Computed values

FePt$_{2}$(10$\bar{1}$0) surface [P6$_{3}$/mmc, no. 194], t$_{film}$ = 14.9 Å
functional: HSE06
WF: 4.57 eV

HfTi$_{3}$Mn$_{2}$(110) surface [P4/mmm, no. 123], t$_{film}$ = 8.5 Å
functional: PBEsol
WF: 4.37 eV

molybdenum disilicide (MoSi$_{2}$) [Pnma, no. 62], (001) face, t$_{film}$ = 4.2 Å
functional: r2SCAN+SOC
WF: 3.80 eV
measured: MoSi2 (I4/mmm): work function = 4.73 eV

CdSb$_{2}$(0001) surface [P$\bar{3}$m1, no. 164], t$_{film}$ = 21.9 Å
functional: r2SCAN+D4
WF: 5.07 eV

MgAgCu$_{2}$(100) surface [I$\bar{4}$m2, no. 119], t$_{film}$ = 3.8 Å
functional: LDA
WF: 4.01 eV

tin arsenide (SnAs), (100) thin film, ≈8 Å thick, Sn → In substitution at the outermost Sn sites
functional: PBEsol
WF: 4.47 eV

terbium hexaboride (TbB$_{6}$) [Pm$\bar{3}$m, no. 221], (111) face, t$_{film}$ = 7.1 Å
functional: PBEsol+SOC
WF: 4.67 eV
measured: TbB6 (Pm-3m): work function = 3.26 eV (thermionic)

Ti$_{2}$Co$_{2}$Al(100) surface [P4/mbm, no. 127], t$_{film}$ = 10.1 Å
functional: PBEsol
WF: 3.72 eV

MgNbCo2 [Fm-3m], (110) surface, 10.6 Å film
functional: r2SCAN
WF: 4.30 eV

FePdAl$_{2}$(110) surface [P4/mmm, no. 123], t$_{film}$ = 4.1 Å
functional: AM05
WF: 4.26 eV

TaCo$_{3}$(10$\bar{1}$0) surface [P6$_{3}$/mmc, no. 194], t$_{film}$ = 8.8 Å
functional: HSEsol
WF: 4.73 eV

Mn$_{3}$Fe$_{2}$Co, (010) thin film, ≈8-Å-thick layer with the outermost Mn substituted by Ni, indices in the ordered crystal's lattice basis
functional: PBEsol
remark: doubtful
WF: 4.92 eV

Y$_{2}$RhNiAl, (100) thin film, ≈8-Å-thick layer with the outermost Al substituted by Ga, indices in the ordered crystal's lattice basis
functional: BEEF-vdW
WF: 3.63 eV

cubic Cs2WBr6 [Fm-3m, no. 225], (111) surface plane, 12.2-Å-thick slab
functional: BEEF-vdW
WF: 4.25 eV

Au$_{3}$Cu$_{2}$Ge(110) surface [P4/mmm, no. 123], t$_{film}$ = 8.8 Å
functional: SCAN+rVV10
WF: 5.11 eV

Zr2ZnAl [I4/mmm], (100) surface, 10.7 Å film
functional: PBEsol
WF: 3.85 eV

Co2NiGa3 [P4/mmm], (110) surface, 7.9 Å film
functional: HISS
remark: doubtful
WF: 4.50 eV

Sc$_{2}$Ru$_{3}$Al(100) surface [Cmmm, no. 65], t$_{film}$ = 10.8 Å
functional: rev-vdW-DF2
WF: 4.51 eV

Nb$_{2}$In$_{5}$(100) surface [P4/mbm, no. 127], t$_{film}$ = 15.0 Å
functional: HSE12s+SOC
WF: 4.08 eV

V8Cr [I4/mmm], (101) surface, 8.4 Å film
functional: LDA
WF: 4.09 eV

In3Te [Pnma], (001) surface, 9.7 Å film
functional: PBEsol
WF: 3.95 eV

Sn$_{2}$HgBi$_{2}$(100) surface [P$\bar{1}$, no. 2], t$_{film}$ = 13.2 Å
functional: LDA
WF: 4.23 eV

RhCo4 [I4/mmm], (110) surface, 5.4 Å film
functional: HSE06
remark: doubtful: the cells may be in different spin or electronic states, so their differences needn't come from the stated change
WF: 4.36 eV

Hf$_{3}$NbAl$_{2}$C$_{2}$(11$\bar{2}$0) surface [P3m1, no. 156], t$_{film}$ = 6.4 Å
functional: HSE06
WF: 3.20 eV